Calculated properties

| Crystal | Space group | System | Theory | Result |
|---|---|---|---|---|
| Fe8Ga | I4/mmm | (110) surface, 17.9 Å film | r²SCAN | WF 4.76 eV |
| SrLaPt2P2 (strontium lanthanum platinum phosphide) | P-3m1 | - | GGA-PBEsol | bulk modulus K 106 GPa |
| Cr2FeGaN (chromium iron gallium nitride) | P4/mmm | neutral antisite Fe on the Cr sublattice, relative to the pure elements, supercell of 30 atoms | r2SCAN+rVV10 | formation enthalpy 0.30 eV |
| CoNi5Zn6 intermetallic | Cmmm | (0 1 0) slab, 5.8 Å thin film | r²SCAN | density of states within about 0.2 eV of the Fermi energy 0.514 states/eV per atom |
| Li2InAlSe4 (lithium indium aluminum selenide) | I-42m | - | HSEsol | theoretical largest spacing between adjacent energy levels near the Fermi level 2.435 eV; theoretical HOMO-LUMO energy gap ΔE_HL 2.435 eV |
| (1 0 0) NaAg2AsO4 surface | I-42m | 4.9 Å thin film | GGA-PBEsol | electron affinity χ 3.84 eV |
| Pb5CdS6 (lead cadmium sulfide) | P-3m1 | neutral antisite Cd on the Pb sublattice (site 3 of 3), periodic cell with 36 atoms | r²SCAN | avg. 1NN radial relaxation around the defect (+ outward, − inward) -0.171 Å; largest displacement of a host atom 0.171 Å |
| MoVS3Se | P1 | Ta atom occupying a Mo lattice site (next to 4 S and 2 Se), 1 out of 4 | rVV10 | energy of substitution -0.45 eV |